DFT results

| Formula | Space group | Case | Functional | Result |
|---|---|---|---|---|
| tetragonal ordered Ga0.5Al0.5N | P4/mmm | uniaxially strained by -3% along [001] | PET-OMat-S (machine-learned potential) | volume 9 Å³/atom |
| rhombohedral zinc silicon nitride | R3m | biaxial ε_∥ = -4.5%, (0001) plane | SevenNet-l3i5+D3(BJ) (machine-learned potential) | energy relative to the unstrained cell 55.91 meV/atom; mean in-plane stress, positive in tension -19.61 GPa |